When a regular Si–O bond near the nitrided SiO2/Si(001) interface (0.9 Å into the amorphous SiO2 from interface 1, total charge 0, reaction: among the atoms of Si-O + H2O, a step that breaks O-H and forms Si-O and O-H) is calculated with r2SCAN + harmonic transition-state theory (remark: one path at one site in one model; a more direct path may be much lower; a higher saddle may be missing; only H's modes are counted, with one too many at the saddle; no tunnelling; not checked against measurements), the hydrogen-to-deuterium isotope effect on the backward reaction rate at 125 °C is 1.0 and the hydrogen-to-deuterium isotope effect on the backward reaction rate at 400 °C is 1.0.